{"compound": "Mg2Sc2N2SO", "space_group": "I4/mmm", "method": "DFT (r2SCAN)", "conduction-band effective mass [m_e]": 0.32}
{"compound": "ReIr5", "space_group": "Cmmm, No. 65", "system": "under biaxial strain of +3% in the (001) plane, other dimensions fixed", "method": "DFT (PBEsol)", "lowest optical-branch frequency at the BZ center (negative for an imaginary mode) [1/cm]": 70.03}
{"compound": "Zr2AgCu", "space_group": "P4mm, No. 99", "method": "DFT (r2SCAN)", "calculated energy gap [eV]": 0.00}
{"compound": "TaMnIrAl", "space_group": "F-43m", "method": "r²SCAN50", "calculated energy gap [eV]": 3.54}